Simulation summary

Q: What does r2SCAN meta-GGA give for the Cr-Co-Rh compound CrCoRh₂ [#47]?
A: The imaginary part of the interband dielectric function at 0.5 eV is 108, the imaginary part of the interband dielectric function at 0.75 eV is 85, the imaginary part of the interband dielectric function at 1 eV is 74, the imaginary part of the interband dielectric function at 1.25 eV is 56, the imaginary part of the interband dielectric function at 1.5 eV is 41 and the imaginary part of the interband dielectric function at 2 eV is 27.

Q: What does r2SCAN meta-GGA give for Ni3ZnB [Pmma]?
A: The average partial charge on nickel by Bader partitioning is -0.03 e, the average partial charge on zinc by Bader partitioning is 0.27 e and the average partial charge on boron by Bader partitioning is -0.17 e.

Task: estimate the r2SCAN meta-GGA result for the Sc-Mg-Ag compound ScMg₄Ag [#123].
Answer: V/N 21.2 Å³ per atom

Q: What does r²SCAN+rVV10 give for the potassium calcium scandium bromide KCaScBr₆ [#163]?
A: The magnitude of C_Q(Ca) is 0.496 MHz, the highest-frequency Ca NQR line is 0.106 MHz, the principal EFG component V_zz at the Sc site is -0.30 ×10²¹ V/m², the EFG asymmetry parameter η at the Sc site is 0.00, the magnitude of C_Q(Sc) is 1.62 MHz and the highest-frequency Sc NQR line is 0.347 MHz.